First-principles data

When the (111) surface of TbCu4Ag (F-43m) (ending in Ag over Cu) is calculated with r2SCAN, the work function φ is 4.4 eV. When the (331) cubic Laves phase ZrIr2 surface (terminated by a half layer of Ir over Zr) is calculated with r2SCAN, the work function φ is 4.0 eV. When the (101) tetragonal NiZn surface (terminated by NiZn over NiZn) is calculated with r2SCAN, the work function φ is 4.8 eV. We ran r2SCAN on the (110) cubic FeTe2 surface (Pa-3) (terminated by a half layer of Te over FeTe and Te) and found that its work function φ is 5.0 eV.